First-principles data

stibnite antimony sulfide [#62], Ba-on-Sb substitution, on the 4c site with 6 S neighbours at a mean 2.84 Å
functional: r²SCAN+rVV10
net atomic charge of Ba from Bader analysis, defect charge state +1: 1.47 e
net atomic charge of Ba from Bader analysis, defect charge state -1: 1.47 e

BaF2(111) surface, top Ba atom (originally bonded to 7 F) carrying 2 NMe2 (the surface has 2 F fewer), 1.48 nm² cell
functional: r²SCAN+rVV10
Bader charge of the Ba atom: 1.66 e
net Bader charge of all ligands: -1.59 e
outward displacement of the Ba atom: 0.02 Å
bond length from the Ba atom to its nearest bonded surface atom: 2.63 Å
number of unbroken bonds between the Ba atom and the surface: 5